PBEsol run on Cd2Zn3S2Te3 (R3m), +2% biaxial strain in (0001), no Poisson relaxation finished: energy relative to the unstrained structure = 6.919 meV atom⁻¹, average in-plane stress (σ_xx + σ_yy)/2 (tensile > 0) = 2.189 GPa